r²SCAN+rVV10 gives the reaction [C2F3O2]* + HfCp(NMe2)3 → NMe2* + [C2F3O2]Hf(C5H5)(NMe2)2 (HfCp(NMe2)3 = (cyclopentadienyl)tris(dimethylamido)hafnium) at a full inhibitor layer of CF3COOH (bound by CF3COOH + OH* → C2O2F3* + H2O; 3.4 per nm²), less one molecule per cell, on amorphous SiO2 with 4.1 OH per nm² (1.45 nm² cell) (remark: one patch of a glass that a learned potential made; the slab has a lower form) a QTAIM charge of the reacting Si atom at the transition state of 3.27 e, a QTAIM charge of the reacting O atom at the transition state of -1.30 e, a QTAIM charge of the reacting Hf atom at the transition state of 2.37 e and a QTAIM charge of the reacting N atom at the transition state of -1.44 e.
transition-state theory on ωB97M-V//r²SCAN+rVV10 predicts that the reaction [C2H3O2]* + HfCpCl3 → Cl* + [C2H3O2]Hf(C5H5)Cl2* (HfCpCl3 = trichloro(cyclopentadienyl)hafnium) at a full inhibitor layer of acetic acid (bound by AcOH + OH* → C2H3O2* + H2O; 6.7 per nm²), less one molecule per cell, on non-crystalline HfO2 with 6.7 surface OH groups per square nanometer (surface cell area 1.19 nm², p = 10 Pa) (remark: not checked against measurements; an unconfirmed saddle; one patch of a glass that a learned potential made; other bonds change too; with estimated vibrations) has a log10 of the forward rate constant from the adsorbed state (s⁻¹) at 250 °C of 1.3.
transition-state theory on rev-vdW-DF2//r²SCAN+rVV10 predicts that the reaction Ru(tmm)(CO)3 → Ru(tmm)(CO)2* + CO* (Ru(tmm)(CO)3 = tricarbonyl(trimethylenemethane)ruthenium) at a full inhibitor layer of p-toluidine (bound by toluidine → C7H8N* + ½ H2; 5.6 per nm²), less one molecule per cell, on bare TiN(100) (1.78 nm² cell, gas at 10 Pa) (remark: not checked against measurements; from a constrained structure, not a true saddle; its electronic state is in doubt; the final products' energy is unknown; with estimated vibrations) has a base-10 logarithm of the per-site net rate in s⁻¹ at 150 °C, assuming no competing reactions of -58.2, a base-10 logarithm of the per-site net rate in s⁻¹ at 250 °C, assuming no competing reactions of -47.5 and a base-10 logarithm of the per-site net rate in s⁻¹ at 350 °C, assuming no competing reactions of -40.3.
r²SCAN+rVV10 gives the reaction RuO4 → RuO3* + O* on pristine Ru(10-10) (0.92 nm² supercell) (remark: other bonds change too; r2SCAN+rVV10's magnetism here may be an artefact) a Ru–O separation at the saddle point for the bond that breaks of 3.14 angstrom, a lower bound on the imaginary frequency of the transition state of 177 1/cm and a ZPE correction to the transition-state energy, relative to the separated reactants of -0.05 eV.
r²SCAN+rVV10 predicts that Mo(CO)6 adsorbed on a full inhibitor layer of trimethoxy(phenyl)silane (bound by SiPh(OMe)3 → SiC9H13O3* + ½ H2; 1.3 per nm²) on pristine W(110) (1.48 nm² supercell) (remark: not checked against measurements) has a molecular adsorption energy (negative if bound) of -0.81 eV.
transition-state theory on HSE06-D3(BJ)//r²SCAN+rVV10 gives the reaction O-H* + RuCp2 → O-Ru(C5H5)* + CpH (RuCp2 = bis(cyclopentadienyl)ruthenium) on ZnO(0001) (wurtzite, hydroxylated, bridging OH 5.6/nm²) (surface cell area 1.08 nm², p = 10 Pa) (remark: r2SCAN+rVV10 missed its lab check on sticking probabilities; the polar slab has an unscreened field) an Arrhenius E_a of the reaction from the adsorbed state at 250 °C of 1.92 eV, a log10 of the forward rate constant from the adsorbed state (s⁻¹) at 250 °C of -6.9, a log10(k_rev/s⁻¹) at 250 °C of 9.8 and a log10 of the reaction probability at 250 °C of -16.0.
transition-state theory on HSE06-D3(BJ)//r²SCAN+rVV10 gives the reaction Cl* + Hf(NMe2)4 → NMe2* + HfCl(NMe2)3 (Hf(NMe2)4 = tetrakis(dimethylamido)hafnium) on β-Si3N4(0001) with 6.0 Cl and 6.0 NH per nm² (1.50 nm² cell, gas at 10 Pa) (remark: r2SCAN+rVV10 missed its lab check on sticking probabilities) a base-10 logarithm of the per-site net rate in s⁻¹ at 150 °C, assuming no competing reactions of -24.9, a base-10 logarithm of the per-site net rate in s⁻¹ at 250 °C, assuming no competing reactions of -21.4, a base-10 logarithm of the per-site net rate in s⁻¹ at 350 °C, assuming no competing reactions of -19.0 and a base-10 logarithm of the per-site net rate in s⁻¹ at 450 °C, assuming no competing reactions of -17.3.
r²SCAN+rVV10 gives the reaction C8H11O3Si* + H2 → C8H12O3Si + H* at a full inhibitor layer of trimethoxy(phenyl)silane (bound by SiPh(OMe)3 + H* → SiC8H11O2* + CH4O; 1.8 per nm²) on non-crystalline Al2O3 with 7.2 surface OH groups per square nanometer (1.11 nm² supercell) (remark: one patch of a glass that a learned potential made; other bonds change too; the slab has a lower form) a length of the new H-Al bond in the product of 1.69 angstrom.
r²SCAN+rVV10 gives the reaction HfCp(NMe2)3 → Hf(NMe2)3* + C5H5* (HfCp(NMe2)3 = (cyclopentadienyl)tris(dimethylamido)hafnium) on pristine Cu(100) (1.01 nm² supercell) (remark: this method missed its lab check on barriers; a higher saddle may lie on the way; crowded by its periodic images; the adsorbed molecule has a nearly broken bond) a surface reaction barrier starting from the adsorbed state of 0.92 eV.